Simulation summary

- bare Cu(111) versus amorphous SiO2 with 4.1 OH per nm², initial uptake of HfCl4 after the inhibitor butylphosphonic acid (100 Pa; a layer with a one-molecule gap in each cell wherever it stays), precursor at 10 Pa: transition-state theory on r²SCAN+rVV10 (no better than guessing on published processes) (remark: this method missed its lab check on sticking probabilities; first steps on ideal surfaces, not a film's selectivity; one patch of a glass that a learned potential made; the slab has a lower form; this approach missed its lab check on selectivity; uptake on Cu(111) is rough; uptake on SiO2 may be too high) log10 of the Cu(111)/SiO₂ uptake rate ratio at 150 °C -9.8, log10 of the Cu(111)/SiO₂ uptake rate ratio at 250 °C -8.8, log10 of the Cu(111)/SiO₂ uptake rate ratio at 350 °C -8.1